Within hybrid DFT (HSE06), Al2B2AsBi3 (space group #5) (at the lattice parameters of Ga2B2AsBi3) is found to have a calculated band gap of 0.6 eV.

CdSrSbH (space group #156) (at the lattice parameters of SrZnSbH) was studied in DD-r²SCANH, where its calculated band gap equals 1.8 eV.

Within GW (G0W0@HSE06), BiLi4RbCsSb (space group #25) (at p = 8 GPa) is found to have a calculated band gap of 2.1 eV.

Within HSE12, MgSr4Se5 (space group #166) (at the lattice parameters of Ca4MgSe5) is found to have a calculated band gap of 2.9 eV.

Within HSE06+D3(BJ), NbTe2 (niobium ditelluride) (space group #160) is found to have a calculated band gap of 0.0 eV. Experiment gives NbTe2 (C2/m) a band gap of 0 eV (a metal, no gap).

AgLiSe (space group #67) (at the lattice parameters of LiAgS) was studied in hybrid DFT (HSE06), where its calculated band gap equals 2.3 eV.

Al2CuNiPt2 (space group #160) (strained +6.75% in shear between [1-100] and [11-20]) was studied in hybrid DFT (HSE06), where its calculated band gap equals 0.0 eV.

VNi (space group #221) (at the lattice parameters of MoV) was studied in HSEsol, where its calculated band gap equals 0.0 eV.

Within HSEsol, In3RuFe2 (space group #123) (remark: doubtful: the cell isn't fully relaxed) is found to have a calculated band gap of 0.0 eV.

Within HSE06+D3(BJ), TeO2 (tellurium dioxide) (space group #26) is found to have a calculated band gap of 4.6 eV. Experiment gives TeO2 (α, P41212) an optical gap of 3.75 eV.

chalcopyrite CuGaSe2 (space group I-42d) (+1.6% uniaxial strain along [100]) was studied in DD-RSH-CAM, where its calculated band gap equals 1.8 eV. Experimentally, unstrained CuGaSe2 (chalcopyrite, I-42d) has a band gap of 1.72 eV.

VBiPbO5 (space group #2) (at p = 7.5 GPa) was studied in r²SCANh, where its calculated band gap equals 3.5 eV.

Within hybrid DFT (HSE06), ThSi2-type barium digermanide is found to have a calculated band gap of 0.0 eV. Experimentally, BaGe2 (orthorhombic, Pnma) has a band gap of 1.0 eV.

Within hybrid DFT (HSE06), TaScCa2O6 (space group #87) is found to have a calculated band gap of 5.3 eV.

Within hybrid DFT (HSE06), CuZr2B2 (space group #65) (at the lattice parameters of Ti2CuB2) is found to have a calculated band gap of 0.0 eV.

Within hybrid DFT (HSE06), BiIn2Pt4Ti4Sb (space group #82) is found to have a calculated band gap of 1.2 eV.

Within WC, ordered Hf0.5Ti0.5C (space group #59) (at the lattice parameters of HfZrC2) is found to have a calculated band gap of 0.0 eV.

Hg2Cu4SiGeS8 (space group #6) (ε_[100] = -1%, uniaxial) was studied in CAM-B3LYP, where its calculated band gap equals 4.3 eV.

Within DFT (LDA), CuSr2Ba2 (space group #123) is found to have a calculated band gap of 0.0 eV.

Fe3Ni2Co (space group #12) was studied in WC, where its calculated band gap equals 0.0 eV.

Within HISS, SnIn2CaO6 (space group #146) (at p = 9 GPa) is found to have a calculated band gap of 4.8 eV.

VGeP (space group #129) (at the lattice parameters of TaGeP) was studied in DFT (r2SCAN), where its calculated band gap equals 0.0 eV.

Within PBEsol+D3, ordered HgSe0.25Te0.75 (space group #115) (at the lattice parameters of Cd4SeTe3) is found to have a calculated band gap of 0.0 eV.

Within hybrid DFT (HSE06), Pt2SSeTe2 (space group Cm) is found to have a calculated band gap of 0.0 eV.

α-gallium oxide (space group #167) (ε_[1-100] = +4.5%, uniaxial) was studied in WC, where its calculated band gap equals 2.5 eV. In the lab, unstrained Ga2O3 (α, corundum, R-3c) shows a band gap of 5.1 eV.

ordered Zn0.25Cd0.75P2 (space group #1) was studied in hybrid DFT (HSE06), where its calculated band gap equals 2.0 eV.

Within DD-r²SCANH, TaRbSI4 (space group #5) is found to have a calculated band gap of 2.7 eV.

AlGa2P2As (space group #8) (uniaxial ε_[100] = +1.6%, ε⊥ = 0) was studied in DFT (r2SCAN), where its calculated band gap equals 1.7 eV.

Ga2CuRh4Cr (space group #123) (at p = 7.5 GPa) was studied in DFT (r2SCAN), where its calculated band gap equals 0.0 eV.

Within DFT (r2SCAN), BeO2 (beryllium peroxide) (space group #205) (biaxially strained by +2% in the (001) plane, cell otherwise fixed) is found to have a calculated band gap of 4.7 eV.

Within GW (G0W0@r²SCAN), β-Ge3N4 (space group P63/m) is found to have a calculated band gap of 4.1 eV.

PtZrHfSe6 (space group #156) (+0.5% equibiaxial strain in (0001)) was studied in hybrid DFT (HSE06), where its calculated band gap equals 0.6 eV.